Simulation summary

formula; symmetry; functional; result
GaSb15Br48; Cm; HSE06+D3; "calculated band gap with SOC 3.27 eV; density 4.62 g cm⁻³; ΔE vs. competing phases 13 meV per atom"
Cu15NaCs16Se16; C2/m; HSEsol; "calculated band gap with SOC 2.45 eV; density 4.59 g cm⁻³; ΔE vs. competing phases 49 meV per atom"
Al53InN54; R3; HSE06 hybrid DFT; calculated band gap with SOC 5.38 eV
Ti7HfPb24O40; P1; r2SCANh; "calculated band gap with SOC 3.44 eV; density 7.77 g cm⁻³; ΔE vs. competing phases 48 meV per atom"
SnIn8Zn7P8S8; P1; HSE06 hybrid DFT; "calculated band gap with SOC 2.02 eV; density 4.40 g cm⁻³; ΔE vs. competing phases 76 meV per atom"
ZrHf24Ge7O64; P-42m; HSE06 hybrid DFT; calculated band gap with SOC 6.32 eV
Sn15Ti8CaO32; Cm; r2SCANh; "calculated band gap with SOC 1.88 eV; density 5.29 g cm⁻³; ΔE vs. competing phases 53 meV per atom"
La24YIn7O48; Cm; r2SCANh; "calculated band gap with SOC 4.14 eV; density 6.32 g cm⁻³; ΔE vs. competing phases 37 meV per atom"
Al31BSb16P16; C2; HSEsol; "calculated band gap with SOC 1.56 eV; density 3.60 g cm⁻³; ΔE vs. competing phases 60 meV per atom"
Zr7GeO16; P1; HSE06 hybrid DFT; calculated band gap with SOC 5.33 eV
TlSr8Cu15O16; C2/m; HSEsol; "calculated band gap with SOC 2.09 eV; density 6.01 g cm⁻³; ΔE vs. competing phases 41 meV per atom"
BiAl8Cd8Sb7Te8; P1; HSEsol; "calculated band gap with SOC 1.37 eV; density 5.32 g cm⁻³; ΔE vs. competing phases 14 meV per atom"
SrMg17Zn18Se18S18; P3m1; r2SCANh; "calculated band gap with SOC 3.03 eV; density 3.68 g cm⁻³; ΔE vs. competing phases 39 meV per atom"
Al32AsN31; P-43m; HSE06 hybrid DFT; calculated band gap with SOC 2.99 eV
Al7Ag16TlB8O32; I-4; HSE06 hybrid DFT; "calculated band gap with SOC 1.68 eV; density 6.33 g cm⁻³; ΔE vs. competing phases 82 meV per atom"
Al27Sb26N; P1; HSE06 hybrid DFT; "calculated band gap with SOC 0.97 eV; density 4.25 g cm⁻³; ΔE vs. competing phases 54 meV per atom"